Q: What does BEEF-vdW on rescaled rev-vdW-DF2 geometries give for Sn in place of one Mo atom in the top plane of the Mo(111) surface (remark: the same calculation in rev-vdW-DF2 missed its lab check on pure metals)?
A: The substitution energy (Sn taken from solid α-Sn, Mo returned to solid Mo) is -1.79 eV and the segregation energy (from the like site 5.2 Å deep, negative if this site is favored) is -2.90 eV.

Task: estimate the r²SCAN+rVV10 on rescaled rev-vdW-DF2 geometries result for a substitutional Al atom in the top layer of Ir(111) (remark: the same calculation in rev-vdW-DF2 missed its lab check on pure metals).
Answer: substitution energy (Al taken from solid Al, Ir returned to solid Ir) -1.94 eV and segregation energy (from the like site 4.4 Å deep, negative if this site is favored) -0.49 eV

Q: What does r²SCAN+rVV10 on rescaled rev-vdW-DF2 geometries give for Cl in place of one Si atom in the top plane of the Si-terminated C49-TiSi2(021) surface (axes a < c < b, Cl relaxes off the site) (remark: the same calculation in rev-vdW-DF2 missed its lab check on pure metals; the real surface would probably be partly covered by its own adatoms)?
A: The substitution energy (Cl taken from gaseous HCl minus ½ H2, Si returned to solid Si) is -1.62 eV and the segregation energy (from the like site 5.4 Å deep, negative if this site is favored) is -4.45 eV.

Task: estimate the rev-vdW-DF2 result for Ni in place of one Al atom in the top plane of the Al/Ni-terminated NiAl(110) surface (remark: this method missed its lab check on pure metals).
Answer: substitution energy (Ni taken from ferromagnetic solid Ni, Al returned to solid Al) 1.55 eV and segregation energy (from the like site 4.2 Å deep, negative if this site is favored) 0.47 eV

Task: estimate the r²SCAN+rVV10 on rescaled rev-vdW-DF2 geometries result for N in place of one Rh atom 0.7 Å below the stepped Rh(211) surface (N relaxes off the site) (remark: the same calculation in rev-vdW-DF2 missed its lab check on pure metals; the slab may have a lower magnetic state; metastable, as a structure with a displaced host atom lies over 1 eV lower).
Answer: substitution energy (N taken from gaseous NH3 minus 3/2 H2, Rh returned to solid Rh) 2.26 eV and segregation energy (from the like site 4.5 Å deep, negative if this site is favored) -1.43 eV

Q: What does RPBE on rescaled rev-vdW-DF2 geometries give for P in place of one Si atom 2.5 Å below the Si-terminated tetragonal MoSi2(112) surface (remark: the same calculation in rev-vdW-DF2 missed its lab check on pure metals)?
A: The substitution energy (P taken from gaseous PH3 minus 3/2 H2, Si returned to solid Si) is 0.21 eV and the segregation energy (from the like site 4.4 Å deep, negative if this site is favored) is -0.01 eV.

Q: What does RPBE on rescaled rev-vdW-DF2 geometries give for the As_Ti defect 2.2 Å below the Ti(0001) surface (remark: the same calculation in rev-vdW-DF2 missed its lab check on pure metals; magnetic, but relaxed without spin)?
A: The substitution energy (As taken from gaseous AsH3 minus 3/2 H2, Ti returned to solid Ti) is -1.67 eV and the segregation energy (from the like site 4.5 Å deep, negative if this site is favored) is 0.29 eV.

Task: estimate the rev-vdW-DF2 result for Al in place of one Cu atom 3.7 Å below the Cu(110) surface (remark: this method missed its lab check on pure metals).
Answer: substitution energy (Al taken from solid Al, Cu returned to solid Cu) -0.67 eV